DFT results

r2SCAN gives HfPd8 (space group I4/mmm) a net spin moment of 0.00 μB per atom.
r2SCAN gives Er2FeSi2 (space group C2/m) (remark: 4f moments left out) a maximum atomic magnetic moment μ_max of 2.29 μ_B, a saturation magnetic polarisation Js of 0.00 T, an absolute spin polarisation at the Fermi level of 0.00 % and a FM stabilisation energy against the most favourable competing order of -84 meV per magnetic atom.